Computed values

## LaNiAgSi2 [P4/nmm], neutral Ni vacancy, relative to the pure elements, supercell of 30 atoms
PET-OMat-S (machine-learned potential) results
defect formation energy: 2.2 eV

## MgCdS2 [P3m1], neutral Mg interstitial, 32-atom cell, from the pure elements
SevenNet-l3i5 (machine-learned potential) results
defect formation energy: 0.8 eV

## Lu2TiO5 [C2/c], neutral O vacancy (site 2 of 3), 32-atom cell, from the pure elements
MACE-MPA-0 (machine-learned potential) results
defect formation energy: 6.2 eV

## Zr2RuGe2 [P4/mbm], neutral Ge vacancy, relative to the pure elements, supercell of 30 atoms
HSE06 hybrid DFT results
remark: doubtful: it includes the strain energy of another functional's geometry
defect formation energy: 3.8 eV

## Ti2Pd2InSb [Fdd2], neutral Ti self-interstitial, relative to the pure elements, supercell of 24 atoms
r²SCAN+D3(BJ)-ATM results
remark: doubtful: it includes the strain energy of another functional's geometry
defect formation energy: 0.2 eV

## HfWMo2Si8 [Cmmm], neutral Si vacancy (next to 1 Hf, 4 Mo and 5 Si), 24-atom cell, from the pure elements
BLYP results
remark: doubtful: it includes the strain energy of another functional's geometry
defect formation energy: 1.4 eV

## HgZn5Se3Te3 [P3m1], neutral Te interstitial, 36-atom cell, from the pure elements
r2SCAN meta-GGA results
defect formation energy: 2.3 eV

## GaAl3N3As [P3m1], neutral As vacancy, relative to the pure elements, supercell of 32 atoms
DFT (PBEsol) results
defect formation energy: -0.9 eV

## Sc4As3S [Cmmm], neutral As self-interstitial, relative to the pure elements, supercell of 32 atoms
DFT (PBEsol) results
defect formation energy: 3.9 eV

## Sr5Cu2O8 [I4/mmm], neutral Sr vacancy (site 2 of 2), relative to the pure elements, supercell of 45 atoms
DFT (PBEsol) results
defect formation energy: 7.2 eV

## YScIn2N4 [C2/m], neutral Cu interstitial, relative to the pure elements, supercell of 32 atoms
DFT-LDA results
remark: doubtful: it includes the strain energy of another functional's geometry
defect formation energy: 3.6 eV

## VW2CN2 [P3m1], neutral O interstitial, 24-atom cell, from the pure elements
rSCAN results
remark: doubtful: it includes the strain energy of another functional's geometry
defect formation energy: 4.3 eV

## Ag2CdSiSeTe3 [Cm], neutral Te-on-Se antisite, relative to the pure elements, supercell of 32 atoms
DFT-LDA results
remark: doubtful: it includes the strain energy of another functional's geometry
defect formation energy: 0.2 eV

## TiPbO4 [I41md], neutral O vacancy (next to 1 Pb and 2 Ti), 24-atom cell, from the pure elements
SevenNet-l3i5 (machine-learned potential) results
remark: doubtful: the cell's symmetry or starting geometry may have kept it from a lower structure
defect formation energy: 1.0 eV

## ordered HfS1.2Se0.4Te0.4 [Cm], neutral S vacancy (site 3 of 6), relative to the pure elements, supercell of 30 atoms
r²SCAN+D3(BJ) results
defect formation energy: 4.6 eV

## CrZnSF5 [P1], neutral O interstitial, relative to the pure elements, supercell of 32 atoms
r2SCAN meta-GGA results
defect formation energy: -2.0 eV

## Pt4Ag5 [I4/mmm], neutral Pt vacancy, 27-atom supercell, Ag-rich conditions
optB88-vdW results
remark: doubtful: it includes the strain energy of another functional's geometry
defect formation energy: 0.8 eV

## ordered Ge0.2Si0.8 [I4_1/a], neutral Ge vacancy, 40-atom supercell, Si-rich conditions
PET-OMat-S (machine-learned potential) results
remark: doubtful: the cells may differ in a second way, such as a distortion that only some of them made, so their differences needn't come from the stated change
defect formation energy: 3.7 eV

## Ti5GeSi2 [Fmmm], neutral Ti vacancy (11-fold site), relative to the pure elements, supercell of 32 atoms
r2SCAN meta-GGA results
defect formation energy: 2.9 eV

## CaH4SeO6 [C2/c], neutral H vacancy (site 1 of 2), relative to the pure elements, supercell of 24 atoms
LAK results
remark: doubtful: it includes the strain energy of another functional's geometry
defect formation energy: 3.2 eV

## KGdPdO3 [C2/m], neutral O vacancy (next to 1 Pd), relative to the pure elements, supercell of 36 atoms
HSE06 hybrid DFT results
remark: doubtful: it includes the strain energy of another functional's geometry
defect formation energy: 3.3 eV

## LaSi2TaO8 [I-4], neutral Si self-interstitial, relative to the pure elements, supercell of 24 atoms
DFT-LDA results
remark: doubtful: it includes the strain energy of another functional's geometry
defect formation energy: 3.9 eV

## NbWMoS6 [P3m1], neutral S-on-W antisite, relative to the pure elements, supercell of 36 atoms
MACE-MPA-0 (machine-learned potential) results
remark: doubtful: it includes the strain energy of another functional's geometry
defect formation energy: 5.4 eV

## LaMn2Al2C [P4/mmm], neutral Al vacancy, relative to the pure elements, supercell of 24 atoms
SCAN+rVV10 results
remark: doubtful: it includes the strain energy of another functional's geometry
defect formation energy: 1.4 eV